We ran r2SCAN+rVV10 on monoclinic C₁₁H₈N₂S in P2₁ and found that its dE_g/dP is -199 meV/GPa, its computed slope of Eg versus the natural logarithm of volume is 2.14 eV, its computed rate of change of the minimum vertical gap with the natural logarithm of volume is 2.14 eV and its bulk modulus is 10.7 GPa.
We ran r²SCAN on monoclinic thallium zinc phosphate in P2₁ and found that its single-crystal elastic constant C11 is 68.0 GPa, its single-crystal elastic constant C12 is 35.5 GPa, its single-crystal elastic constant C13 is 39.3 GPa, its single-crystal elastic constant C22 is 94.2 GPa, its single-crystal elastic constant C23 is 35.1 GPa and its single-crystal elastic constant C33 is 52.2 GPa.
We ran r²SCAN on Dy3Si2O6Cl5 in C2/m and found that its electron occupation of the 5d subshell per dysprosium atom is 1.2, its centre of gravity of the occupied Dy 5d states with respect to the top of the valence band is -2.24 eV, its electron occupation of the 3p subshell per silicon atom is 0.9, its centre of gravity of the occupied Si 3p states with respect to the top of the valence band is -4.45 eV, its electron occupation of the 2p subshell per oxygen atom is 5.1 and its centre of gravity of the occupied O 2p states with respect to the top of the valence band is -2.61 eV.
We ran r²SCAN on tetragonal BaCr₂P₂ in I4/mmm and found that its real part ε1 of the complex permittivity for 633 nm light is 4.9 and its imaginary part of the relative permittivity at 633 nm is 7.2.
When tetragonal Hf₃Au₄ in I4/mmm is calculated with r²SCAN, the rigidity modulus is 66.4 GPa, the Young's modulus of elasticity is 175 GPa, the Poisson's ratio is 0.32, the theoretical density is 16.6 g/cm^3, the bulk modulus is 161 GPa and the universal anisotropy index A^U is 1.1.
We ran r²SCAN on hexagonal Ba₂SrZn₆ in P6/mmm and found that its magnitude of the Sr quadrupole coupling constant is 17.3 MHz, its maximum strontium nuclear quadrupole resonance (NQR) frequency is 2.88 MHz, its principal EFG component Vzz at the Zn site is 7.19 ×10²¹ V/m², its asymmetry parameter of the electric field gradient at Zn is 0.05, its magnitude of the Zn quadrupole coupling constant is 21.2 MHz and its maximum zinc nuclear quadrupole resonance (NQR) frequency is 6.36 MHz.
We ran r²SCAN on rhombohedral BaPdInGa in R3m and found that its absorption cross section per particle volume (C_abs/V) for a small sphere immersed in water, 400 to 700 nm is 27 μm²/μm³ and its absorption cross section per particle volume (C_abs/V) for a small sphere immersed in water, 700 to 1350 nm is 6.4 μm²/μm³.
We ran r²SCAN on tetragonal Ca₂TaPt₃Ge₄ in P-4m2 and found that its bare Drude plasma energy is 3.49 eV, its lowest of the three principal unscreened plasma energies is 1.23 eV, its lowest plasmon energy is 16.30 eV, its plasmonic FOM (−Re ε/Im ε) at 633 nm is 0.02, its solar absorptance of an opaque sample is 44 % and its T_lum (film thickness 10 nm) is 27 %.